First-principles data

TiVWFe9 [R3m] by MS-B86bl (remark: doubtful: it includes the strain energy of another functional's geometry) -> energy of formation 0.09 eV/atom
monoclinic Ti$_{10}$CuSb$_5$ [C2, no. 5], neutral titanium vacancy (15-fold site), 32-atom cell, μ$_i$ = μ$_i$(pure element) by GGA-PBEsol -> defect formation energy 1.92 eV
monoclinic Ge$_5$As [C2/m, no. 12] by PET-OMat-S (machine-learned potential) (remark: doubtful: the cell and its end members may not have kept one structure) -> energy of mixing from Ge and As in the R-3m structure -34.71 meV/atom
(110)-oriented tetragonal Y$_2$TeSe surface [P4mm, no. 99], 11.6 Å thick film by WC -> density of states within about 0.2 eV of the Fermi level 0.599 states/eV per atom
CdSnP$_2$ chalcopyrite, silicon-on-tin substitution, sublattice concentration 1/8 by HSE -> calculated widest gap near the Fermi level 1.364 eV, calculated gap between filled and empty levels 1.364 eV; vs observed: undoped CdSnP2 (chalcopyrite, I-42d): band gap = 1.17 eV (direct, lowest interband transition A)
(10$\bar{1}$0)-oriented hexagonal Ti$_6$MnP$_2$ surface [P$\bar{6}$2m, no. 189], 5.9 Å thick film by HSE -> density of states within about 0.2 eV of the Fermi level 0.397 states/eV per atom, spin polarisation near the Fermi level -12.35 %, largest spin moment on one atom 1.908 μB
orthorhombic YScIn$_2$N$_4$ [Cmmm, no. 65], oxygen-on-nitrogen substitution (next to 4 In, 1 Sc and 1 Y), sublattice concentration 1/16 by r²SCAN -> lattice constant a 6.647 Å, lattice constant b 9.376 Å, lattice constant c 3.323 Å, mean distance from the doped site to its 6 nearest neighbours 2.401 Å, change in volume per atom 0.733 %
tetragonal Al$_4$AsSb$_3$ [I$\bar{4}$2m, no. 121], neutral arsenic vacancy, 32-atom cell, μ$_i$ = μ$_i$(pure element) by r2SCAN+rVV10 -> defect formation energy 4.24 eV
(110)-oriented tetragonal NiCu$_2$Zn$_3$ surface [P4/mmm, no. 123], 7.6 Å thick film by GGA-PBEsol -> work function 4.51 eV
K2CoSnO4 [I-4], neutral K vacancy (site 2 of 2), 32-atom cell, from the pure elements by HSE (remark: doubtful: it includes the strain energy of another functional's geometry) -> defect formation energy 3.46 eV
Sc3Ru2Au [P4/mmm], neutral Sc vacancy (13-fold site), 24-atom cell by GGA-PBEsol -> density of states within about 0.4 eV of the Fermi level 0.512 states/eV per atom
(110)-oriented cubic Cs$_2$CrF$_6$ surface [Fm$\bar{3}$m, no. 225], 12.6 Å thick film by HSE -> net moment 0.22 μB/atom
LaIrSn [P-62m], (10-10) surface, 6.4 Å film by HSE -> work function 2.44 eV
monoclinic Ti$_6$Ni$_2$N [C2/m, no. 12] by GGA-PBEsol -> volume 13.7 Å³/atom
orthorhombic Hf$_3$GaC [Cmcm, no. 63] by HSE -> density of states within about 0.4 eV of the Fermi level 0.406 states/eV per atom
orthorhombic HfCoP [Pnma, no. 62], neutral phosphorus vacancy, 24-atom simulation cell by r²SCAN -> mean outward shift of the defect site's first shell of neighbours -0.033 Å, largest shift of a host atom 0.157 Å